Relaxed structures from a DFT study of these cases:
- a Ga vacancy with added 3 H near the interface of Al2O3 on As-terminated In0.5Ga0.5As(001)
- a Ga vacancy near the interface of Al2O3 on As-terminated In0.5Ga0.5As(001)

They can include metastable forms and reference structures, such as a clean host or a free molecule. Learned potentials proposed many of the starting structures, and made any amorphous part.

A periodic cell (Al58As56Ga23H7In24O81, charge +1, net moment 1 μB), relaxed in r2SCAN:
249
Lattice="11.849 0 0 0 11.7451 0 -0.5169 -0.4714 31.2563" pbc="T T T"
As 0.928 0.746 0.24
As 7.938 2.069 0.23
As 4.129 4.693 0.189
As 8.156 7.721 0.264
As 10.659 4.857 0.391
H 5.219 5.74 0.369
As 0.675 6.527 0.449
As 9.607 9.71 0.622
As 4.007 9.947 0.645
In 11.807 2.791 1.563
Ga 8.542 0.025 1.733
In 5.752 2.983 1.67
In 5.984 8.635 1.692
Ga 2.629 11.676 1.742
Ga 2.596 5.696 1.849
Ga 9.047 5.951 1.881
In 11.687 8.621 1.864
As 4.161 1.4 3.08
As 10.097 1.415 3.091
As 7.413 4.45 3.099
As 4.133 7.235 3.1
As 1.428 4.143 3.298
As 1.427 10.134 3.264
As 7.335 10.221 3.267
As 10.17 7.315 3.526
Ga 8.717 2.863 4.577
In 5.749 5.795 4.645
In 11.623 11.662 4.641
In 5.692 -0.05 4.672
Ga 2.876 2.803 4.71
Ga 2.83 8.679 4.68
In 11.756 5.682 4.791
Ga 8.718 8.796 4.81
As 1.449 1.337 6.105
As 7.363 1.402 6.081
As 4.215 4.29 6.146
As 10.057 4.255 6.144
As 4.157 10.168 6.128
As 1.491 7.223 6.171
As 7.313 7.273 6.151
As 10.105 10.231 6.213
Ga 8.711 -0.047 7.611
In 5.804 2.832 7.632
In 11.702 2.81 7.604
Ga 2.839 5.746 7.616
Ga 8.716 5.782 7.583
In 11.707 8.698 7.64
Ga 2.778 11.608 7.587
In 5.743 8.731 7.66
As 4.185 1.305 9.028
As 10.089 1.373 9.078
As 1.426 4.317 9.056
As 7.386 4.331 9.078
As 4.135 7.241 9.08
As 10.075 7.226 9.072
As 1.44 10.191 9.086
As 7.368 10.217 9.078
Ga 2.787 2.771 10.425
Ga 8.764 2.865 10.536
In 5.775 5.817 10.516
Ga 8.733 8.74 10.545
In 5.78 -0.101 10.598
In 11.673 -0.104 10.558
In -0.123 5.837 10.59
Ga 2.694 8.637 10.566
As 4.344 4.067 11.847
As 1.431 1.413 11.979
As 7.416 1.413 12.021
As 10.13 4.277 12.028
As 7.346 7.26 12.011
As 4.184 10.081 11.957
As 10.122 10.165 12.048
As 1.563 7.104 12.075
H 3.387 4.918 12.637
Ga 2.813 -0.148 13.305
Ga 8.695 5.734 13.413
In -0.082 8.599 13.402
Ga 8.803 -0.025 13.477
In -0.154 2.809 13.563
In 5.854 2.794 13.609
In 5.781 8.71 13.559
H 3.121 6.746 13.951
As 4.137 1.244 14.818
H 2.2 4.889 14.809
As 1.411 10.269 14.796
As 10.024 7.167 14.851
As 7.444 10.28 14.888
As 4.08 7.249 15.021
As 10.146 1.358 15.132
As 7.335 4.437 15.06
As 1.204 3.989 15.504
Ga 8.796 8.765 16.303
Ga 2.842 8.961 16.311
In 5.661 -0.209 16.367
Ga 8.703 2.927 16.463
In -0.106 -0.243 16.609
Ga 2.788 2.334 16.567
In 5.512 5.67 16.607
In 11.452 5.829 16.589
As 0.763 8.003 17.525
As 6.564 7.961 17.507
H 8.444 0.326 17.731
As 7.335 1.36 17.764
As 4.55 3.464 17.81
As 2.121 0.4 17.878
As 10.625 9.466 17.936
As 4.667 9.641 17.9
As 9.941 4.491 18.28
H 1.089 7.739 18.983
Al 2.98 3.947 19.465
O 9.58 -0.264 19.751
O 1.376 4.654 19.762
O 6.843 5.879 19.833
Al -0.192 3.727 19.872
Al 6.89 7.826 19.91
O -0.016 1.937 19.965
Al 8.597 5.689 19.987
Al 1.559 1.027 20.124
Al 7.45 1.728 20.196
O 6.916 9.594 20.194
O 4.488 0.351 20.33
O 8.745 7.463 20.41
Al 10.384 1.027 20.503
O 9.119 2.313 20.527
Al 8.304 10.649 20.525
O 3.789 5.158 20.576
Al 5.589 10.803 20.605
O 2.715 2.491 20.675
O 6.09 2.787 20.712
Al 4.485 1.968 20.753
O 7.096 0.15 20.942
Al 5.446 5.736 20.893
Al 2.096 5.835 21.056
O 5.424 7.502 21.095
O 1.126 -0.123 21.343
O 2.6 7.509 21.431
O 11.124 3.842 21.598
O 8.715 4.936 21.612
O 0.354 6.377 21.619
Al 9.825 8.225 21.664
O -0.328 8.877 21.87
O 9.105 9.849 21.887
Al 9.316 3.302 22.021
Al 4.115 8.303 22.022
O 4.702 10.02 22.012
O 10.477 0.714 22.285
O 6.217 5.116 22.419
Al 1.051 7.83 22.427
Al 0.635 10.379 22.402
O 4.399 2.643 22.5
Al 6.163 3.314 22.465
O 1.959 4.745 22.509
O 7.776 2.531 22.65
Al 0.158 4.968 22.638
Al 2.689 3.176 22.725
Al 7.906 5.884 22.924
O 9.275 7.14 22.993
O 1.905 9.369 23.075
Al 9.721 10.832 23.22
Al 11.393 1.817 23.341
O 1.221 2.398 23.311
Al 4.771 10.955 23.574
O 5.871 0.721 23.75
O 10.079 2.971 23.679
O 4.082 7.697 23.729
O 11.39 10.715 23.841
O 8.451 -0.005 24.011
Al 7.456 1.452 24.01
O 3.513 0.49 24.118
O 1.214 7.259 24.128
O 7.079 7.045 24.23
O 6.096 3.127 24.318
O 11.42 5.142 24.325
Al 4.616 1.918 24.425
O 8.295 4.835 24.386
O 6.11 9.978 24.366
O 9.042 9.415 24.541
O 3.206 3.277 24.612
Al 8.798 7.694 24.626
Al 2.562 8.532 24.592
Al 5.384 7.166 24.782
Al 9.934 4.268 24.897
O 3.744 9.942 24.864
O -0.056 1.389 25.032
Al 7.693 10.42 24.955
Al 6.664 4.604 25.105
Al 1.51 2.379 25.201
O 5.107 5.461 25.271
Al 0.813 6.007 25.345
Al -0.144 -0.304 25.413
Al 2.999 -0.32 25.673
O 7.888 1.637 25.803
Al 3.598 4.59 25.798
O 2.485 5.885 25.955
O 9.558 6.937 25.963
Al 5.298 9.828 25.988
O 1.336 10.718 25.966
O 0.974 3.698 26.221
O 2.434 1.285 26.279
O 4.922 1.938 26.258
O 5.317 8.068 26.319
O 9.848 3.429 26.446
O 2.224 8.416 26.368
O 10.302 0.003 26.491
Al 9.518 1.636 26.591
O 7.085 10.244 26.595
Al 6.541 2.298 26.748
O 6.808 4.061 26.751
O 0.293 6.654 26.935
O 4.394 11.087 26.887
Al 10.585 7.514 27.232
O 11.139 9.209 27.282
O 3.503 3.825 27.444
Al 1.125 9.529 27.372
Al 3.49 2.007 27.523
Al 2.146 6.94 27.49
Al 1.095 3.635 27.965
Al 5.208 7.583 28.044
Al 10.6 10.784 27.993
Al 9.683 3.679 28.288
Al 6.75 4.806 28.345
O 3.833 6.499 28.269
Al 7.661 10 28.258
O 9.367 1.904 28.368
O 6.879 1.987 28.416
O 6.585 6.542 28.426
O 8.364 8.445 28.38
O 0.434 11.094 28.407
O 1.83 2.107 28.607
Al 4.735 11.203 28.645
O 11.343 4.083 28.668
O 1.685 5.261 28.695
O 1.755 8.4 28.719
O 9.027 11.087 28.725
O 8.456 4.878 28.763
O 10.315 6.737 28.825
O 4.688 9.113 28.791
O 4.426 1.31 28.906
Al 3.617 4.853 28.966
O 6.521 11.148 29.022
Al 8.423 6.829 29.068
Al 7.992 0.788 29.196
O 5.414 4.063 29.213
O 2.945 11.001 29.169
Al 1.532 0.442 29.344
Al -0.094 5.721 29.301
Al 3.055 9.245 29.566
Al 5.657 2.321 29.69
H 9.504 9.415 30.443

A periodic cell (Al58As56Ga23H7In24O81, charge +2), relaxed in r2SCAN:
249
Lattice="11.849 0 0 0 11.7451 0 -0.5169 -0.4714 31.2563" pbc="T T T"
As 7.944 2.079 0.207
As 4.12 4.713 0.162
As 0.601 6.537 0.211
As 8.292 7.799 0.194
As 0.935 0.722 0.276
As 10.631 4.83 0.296
H 5.205 5.762 0.351
As 9.721 9.798 0.593
As 3.745 9.524 0.92
In 6.206 8.884 1.417
In -0.013 2.836 1.539
In 5.7 2.989 1.598
Ga 2.467 5.783 1.648
Ga 8.589 0.093 1.719
Ga 9.098 5.956 1.829
In 11.755 8.587 1.782
Ga 2.568 11.629 1.843
As 3.878 7.625 2.627
As 4.151 1.408 3.041
As 7.391 4.489 2.985
As 10.089 1.525 3.07
As 1.442 4.251 3.227
As 7.373 10.302 3.24
As 1.265 10.205 3.325
As 10.186 7.351 3.463
In 5.688 -0.003 4.649
Ga 2.87 2.873 4.621
Ga 8.69 2.939 4.562
Ga 2.738 8.772 4.628
In 11.545 0.06 4.685
In 5.92 5.824 4.668
In 11.75 5.726 4.761
Ga 8.769 8.861 4.75
As 7.345 1.465 6.049
As 4.195 4.414 6.037
As 1.457 1.441 6.068
As 10.044 4.318 6.118
As 1.481 7.276 6.132
As 7.348 7.4 6.139
As 4.134 10.211 6.072
As 10.083 10.299 6.21
Ga 2.776 -0.064 7.54
Ga 8.683 0.016 7.608
In 5.792 2.932 7.575
In 11.694 2.88 7.594
Ga 2.832 5.827 7.593
Ga 8.726 5.842 7.579
In 5.713 8.813 7.645
In 11.712 8.767 7.616
As 4.18 1.39 8.972
As 1.428 4.388 9.027
As 7.376 4.396 9.049
As 10.077 7.3 9.049
As 1.44 10.27 9.047
As 10.082 1.429 9.055
As 4.134 7.299 9.059
As 7.345 10.281 9.066
Ga 2.779 2.831 10.402
In 11.667 -0.049 10.544
Ga 8.756 2.919 10.518
In 5.767 5.872 10.508
Ga 2.688 8.712 10.537
Ga 8.722 8.8 10.534
In 5.764 -0.019 10.575
In -0.13 5.897 10.575
As 4.34 4.114 11.829
As 4.179 10.146 11.927
As 1.428 1.469 11.956
As 7.41 1.47 12.004
As 10.125 4.33 12.002
As 1.558 7.176 12.04
As 7.344 7.311 11.995
As 10.118 10.215 12.031
H 3.377 4.97 12.608
Ga 2.806 -0.098 13.291
Ga 8.691 5.779 13.404
In -0.09 8.646 13.399
Ga 8.793 0.019 13.465
In -0.162 2.858 13.548
In 5.771 8.764 13.537
In 5.847 2.84 13.606
H 3.119 6.792 13.932
As 4.133 1.282 14.808
H 2.193 4.936 14.796
As 10.024 7.201 14.846
As 1.413 10.313 14.783
As 7.437 10.319 14.874
As 4.079 7.294 14.999
As 10.142 1.399 15.112
As 7.336 4.478 15.051
As 1.199 4.031 15.488
Ga 8.787 8.8 16.295
Ga 2.839 8.997 16.303
In 5.654 -0.175 16.363
Ga 8.703 2.961 16.457
In -0.112 -0.206 16.595
Ga 2.782 2.379 16.555
In 5.5 5.707 16.591
In 11.445 5.857 16.594
As 0.76 8.038 17.511
As 6.564 7.98 17.507
H 8.445 0.351 17.71
As 7.336 1.387 17.753
As 4.545 3.502 17.796
As 2.118 0.438 17.861
As 10.62 9.501 17.922
As 4.673 9.664 17.894
As 9.953 4.493 18.286
H 1.09 7.783 18.969
Al 2.981 3.945 19.474
O 9.562 -0.269 19.749
O 1.375 4.647 19.79
O 6.836 5.87 19.841
Al -0.191 3.72 19.898
Al 6.882 7.809 19.915
O -0.016 1.928 19.979
Al 8.592 5.675 19.99
Al 1.563 1.02 20.123
Al 7.45 1.719 20.189
O 6.905 9.574 20.207
O 4.462 0.328 20.341
O 8.745 7.45 20.397
Al 10.38 1.014 20.5
O 9.12 2.304 20.534
Al 8.29 10.636 20.522
O 3.787 5.14 20.601
Al 5.57 10.781 20.598
O 2.722 2.485 20.682
O 6.082 2.768 20.717
Al 4.483 1.942 20.771
O 7.079 0.139 20.925
Al 5.442 5.719 20.907
Al 2.092 5.812 21.091
O 5.415 7.483 21.113
O 1.132 -0.143 21.334
O 2.585 7.485 21.461
O 11.131 3.823 21.631
O 8.71 4.914 21.613
O 0.349 6.341 21.68
Al 9.82 8.208 21.654
O -0.328 8.854 21.858
O 9.104 9.833 21.879
Al 9.319 3.286 22.032
Al 4.101 8.28 22.04
O 4.692 9.996 22.018
O 10.481 0.69 22.283
O 6.214 5.091 22.435
Al 0.642 10.355 22.387
O 4.402 2.607 22.517
Al 6.162 3.287 22.472
O 1.979 4.732 22.55
Al 1.032 7.809 22.457
O 7.778 2.513 22.657
Al 2.697 3.154 22.733
Al 0.177 4.927 22.697
Al 7.901 5.853 22.93
O 9.253 7.12 22.978
O 1.907 9.351 23.082
Al 9.733 10.824 23.196
Al 11.403 1.797 23.334
O 1.224 2.388 23.308
Al 4.769 10.924 23.575
O 5.88 0.685 23.748
O 10.086 2.946 23.697
O 4.062 7.673 23.755
O 11.39 10.667 23.83
O 8.454 -0.036 23.997
Al 7.465 1.423 24.006
O 3.515 0.446 24.14
O 1.143 7.299 24.194
O 6.093 3.095 24.332
O 7.072 7.007 24.264
Al 4.622 1.875 24.429
O 8.29 4.809 24.398
O 11.43 5.114 24.39
O 6.1 9.939 24.372
O 9.041 9.386 24.546
O 3.209 3.22 24.629
Al 8.805 7.667 24.612
Al 2.545 8.524 24.611
Al 5.372 7.145 24.802
Al 9.927 4.239 24.918
O 3.749 9.908 24.89
Al 7.69 10.39 24.929
O -0.023 1.32 25
Al 6.641 4.589 25.101
Al 1.528 2.309 25.212
O 5.071 5.439 25.281
Al -0.127 -0.362 25.399
Al 0.721 6.083 25.429
Al 3.001 -0.372 25.698
O 7.921 1.608 25.793
Al 3.553 4.556 25.796
O 9.646 6.927 25.911
O 2.403 5.827 25.977
Al 5.301 9.801 26.001
O 1.342 10.643 25.971
O 2.445 1.215 26.311
O 4.951 1.827 26.256
O 0.987 3.562 26.285
O 5.325 8.047 26.354
O 2.228 8.347 26.395
O 10.367 0.004 26.526
O 9.843 3.405 26.468
Al 9.541 1.618 26.6
O 7.096 10.235 26.582
Al 6.56 2.256 26.722
O 6.789 4.027 26.745
O 4.35 10.97 26.979
O 0.248 6.615 27.142
Al 10.35 7.653 27.322
O 11.169 9.228 27.333
O 3.567 3.753 27.421
Al 1.157 9.47 27.407
Al 3.536 1.936 27.52
Al 2.205 6.887 27.519
Al 1.118 3.525 28.011
Al 10.699 10.825 28.035
Al 5.217 7.544 28.068
O 8.536 8.372 28.164
Al 7.753 9.946 28.199
Al 9.7 3.647 28.32
Al 6.751 4.771 28.334
O 3.877 6.427 28.251
O 6.905 1.9 28.382
O 9.399 1.863 28.389
O 6.618 6.527 28.44
O 0.555 11.05 28.456
O 11.367 4.072 28.641
O 1.904 2.034 28.674
O 1.76 5.17 28.664
O 9.085 11.04 28.727
Al 4.772 11.1 28.723
O 8.445 4.832 28.757
O 10.243 6.699 28.827
O 1.815 8.346 28.759
O 4.463 1.225 28.913
Al 3.637 4.775 28.939
Al -0.041 5.799 28.941
O 4.715 9.012 28.927
Al 8.423 6.781 29.044
O 6.583 11.029 29.04
Al 8.028 0.734 29.19
O 5.443 4.003 29.214
Al 1.636 0.379 29.439
O 3.052 10.903 29.448
Al 5.696 2.258 29.655
Al 3.088 9.118 29.708
H 9.616 9.513 30.416

A periodic cell (Al58As56Ga23H7In24O81, charge +2), relaxed in r2SCAN:
249
Lattice="11.849 0 0 0 11.7451 0 -0.5169 -0.4714 31.2563" pbc="T T T"
As 0.917 0.733 0.223
As 4.143 4.718 0.219
As 7.959 2.068 0.254
As 8.122 7.751 0.255
As 10.653 4.86 0.403
H 5.247 5.746 0.411
As 0.677 6.521 0.484
As 3.469 9.363 0.644
As 9.604 9.711 0.628
In 11.808 2.772 1.535
In 5.808 8.741 1.522
Ga 2.653 11.484 1.586
Ga 8.525 0.014 1.729
In 5.732 2.955 1.666
Ga 2.621 5.737 1.886
Ga 9.016 5.962 1.858
In 11.702 8.632 1.857
As 4.114 1.323 2.991
As 10.087 1.407 3.085
As 7.397 4.432 3.095
As 4.195 7.21 3.149
As 7.257 10.189 3.193
As 1.413 4.139 3.276
As 1.401 10.148 3.288
As 10.148 7.319 3.504
Ga 8.696 2.849 4.54
In 5.67 -0.052 4.606
Ga 2.852 2.749 4.621
In 5.73 5.749 4.647
Ga 2.824 8.65 4.625
In 11.582 11.637 4.622
In 11.726 5.67 4.747
Ga 8.657 8.783 4.739
As 1.413 1.335 6.067
As 7.335 1.387 6.06
As 4.184 4.225 6.113
As 10.008 4.27 6.127
As 1.477 7.207 6.136
As 7.286 7.258 6.132
As 4.145 10.159 6.094
As 10.037 10.216 6.178
In 11.644 2.794 7.525
Ga 2.852 5.735 7.526
In 11.68 8.689 7.544
Ga 2.745 11.597 7.493
Ga 8.675 -0.055 7.574
In 5.786 2.828 7.589
Ga 8.66 5.792 7.562
In 5.739 8.737 7.615
As 4.186 1.264 8.991
As 1.407 4.323 8.997
As 4.137 7.211 9.043
As 10.055 7.244 9.011
As 1.393 10.217 9.01
As 10.059 1.37 9.054
As 7.325 4.322 9.089
As 7.344 10.226 9.072
Ga 2.489 2.513 10.143
Ga 2.78 8.754 10.402
In 11.658 -0.089 10.525
Ga 8.715 2.842 10.499
In 11.574 5.707 10.467
In 5.82 5.902 10.534
Ga 8.771 8.783 10.492
In 5.744 -0.131 10.605
As 1.2 7.425 11.749
As 1.431 1.417 12.011
As 7.306 1.471 11.996
As 10.091 4.226 12.016
As 7.465 7.31 11.968
As 4.185 10.034 11.966
As 10.082 10.244 12.038
H 3.178 4.451 12.293
As 4.569 4.918 12.686
H 2.097 6.619 12.654
Ga 2.828 -0.185 13.289
Ga 8.676 0.003 13.432
Ga 8.708 5.721 13.392
In 5.744 8.529 13.531
In 11.606 8.696 13.52
In -0.179 2.831 13.575
In 5.91 2.862 13.732
As 4.011 6.652 14.346
As 4.172 1.207 14.779
H 2.201 4.872 14.812
As 7.366 10.221 14.817
As 1.399 10.271 14.793
As 10.003 7.128 14.89
As 10.033 1.406 15.057
As 7.445 4.468 15.137
As 1.191 3.98 15.518
Ga 8.684 8.727 16.267
In 5.741 -0.18 16.37
In 5.406 5.705 16.381
In 11.497 11.482 16.448
Ga 2.842 2.309 16.494
Ga 8.759 2.977 16.547
In 11.523 5.894 16.64
Ga 2.538 9.837 16.945
As 6.481 7.902 17.478
As 4.561 3.518 17.7
As 0.657 8.177 17.663
As 1.869 0.396 17.774
H 8.479 0.355 17.76
As 7.372 1.396 17.799
As 10.426 9.524 17.899
As 4.78 9.679 17.962
As 10.022 4.517 18.309
H 0.805 7.882 19.144
Al 3.042 3.95 19.418
O 9.621 -0.216 19.771
O 1.436 4.659 19.752
O 6.895 5.878 19.813
O 0.043 1.946 19.94
Al -0.121 3.736 19.904
Al 6.933 7.817 19.899
Al 8.644 5.691 20.006
Al 1.601 1.006 20.101
O 6.983 9.586 20.156
O 4.507 0.309 20.316
Al 7.477 1.737 20.262
O 2.782 2.418 20.422
O 8.792 7.468 20.391
Al 10.431 1.067 20.521
O 9.155 2.347 20.532
O 3.842 5.145 20.545
Al 8.356 10.656 20.515
Al 5.633 10.779 20.594
O 6.064 2.757 20.72
Al 4.472 1.914 20.795
O 7.126 0.135 20.942
Al 5.49 5.734 20.871
Al 2.154 5.827 21.043
O 5.469 7.502 21.071
O 1.164 -0.138 21.31
O 2.653 7.505 21.403
O 11.182 3.833 21.625
O 8.757 4.95 21.629
O 0.401 6.373 21.594
Al 9.858 8.23 21.667
O -0.289 8.876 21.838
O 9.15 9.859 21.879
Al 9.344 3.315 22.044
Al 4.163 8.299 22.017
O 4.76 10.011 22.012
O 10.532 0.764 22.294
O 6.242 5.116 22.398
Al 1.099 7.837 22.391
Al 0.665 10.382 22.391
O 4.348 2.668 22.487
Al 6.153 3.317 22.466
O 2.009 4.777 22.521
O 7.782 2.535 22.623
Al 0.198 4.994 22.653
Al 7.923 5.893 22.94
Al 2.74 3.276 22.951
O 9.301 7.149 22.99
O 1.95 9.376 23.038
Al 9.745 10.833 23.228
Al 11.422 1.866 23.368
O 1.26 2.446 23.378
Al 4.805 10.961 23.576
O 5.894 0.748 23.722
O 10.091 3.003 23.704
O 4.12 7.696 23.719
O 11.418 10.712 23.822
O 8.48 0.015 24.003
Al 7.482 1.469 24.01
O 3.548 0.501 24.139
O 1.247 7.276 24.09
O 7.104 7.071 24.214
O 6.102 3.14 24.307
O -0.392 5.159 24.337
O 8.303 4.844 24.399
O 6.149 10.012 24.376
Al 4.656 1.906 24.482
O 9.072 9.433 24.53
Al 8.825 7.711 24.624
Al 2.599 8.548 24.569
O 3.265 3.3 24.697
Al 5.416 7.179 24.791
Al 9.955 4.307 24.929
O 3.781 9.949 24.851
O -0.045 1.377 25.041
Al 7.732 10.443 24.969
Al 6.682 4.595 25.13
Al 1.5 2.352 25.285
O 5.139 5.477 25.29
Al 0.824 6.08 25.341
Al -0.135 -0.321 25.41
Al 3.031 -0.325 25.687
O 7.909 1.652 25.804
Al 3.638 4.624 25.871
O 9.593 6.936 25.946
O 1.362 10.718 25.936
O 2.481 5.879 25.959
Al 5.337 9.838 25.997
O 2.473 1.274 26.313
O 4.965 1.932 26.288
O 0.977 3.659 26.287
O 5.349 8.081 26.323
O 2.246 8.413 26.326
O 10.31 0.004 26.487
O 9.864 3.447 26.464
Al 9.544 1.649 26.602
O 7.126 10.251 26.603
Al 6.578 2.293 26.791
O 6.82 4.058 26.773
O 0.305 6.687 26.931
O 4.424 11.085 26.892
Al 10.587 7.532 27.247
O 11.156 9.227 27.261
Al 1.148 9.53 27.346
O 3.542 3.832 27.485
Al 2.16 6.962 27.492
Al 3.516 2.012 27.566
Al 1.109 3.635 28.022
Al 10.634 10.796 27.998
Al 5.224 7.6 28.056
Al 9.704 3.685 28.316
O 3.854 6.502 28.252
Al 7.705 9.996 28.265
O 9.398 1.905 28.377
Al 6.768 4.82 28.367
O 6.604 6.558 28.433
O 8.423 8.438 28.352
O 0.475 11.104 28.378
O 6.922 1.995 28.452
O 1.87 2.111 28.644
O 11.359 4.088 28.713
O 1.7 5.274 28.72
O 1.783 8.421 28.669
O 9.065 11.086 28.741
Al 4.766 11.19 28.659
O 8.476 4.889 28.773
O 10.343 6.742 28.839
O 4.715 9.135 28.797
O 4.472 1.311 28.923
Al 3.635 4.875 29.001
O 6.562 11.145 29.028
Al 8.449 6.838 29.092
Al 8.023 0.778 29.222
O 5.444 4.074 29.247
O 2.984 11.018 29.19
Al -0.074 5.731 29.336
Al 1.56 0.433 29.354
Al 3.067 9.256 29.588
Al 5.688 2.329 29.716
H 9.508 9.435 30.455
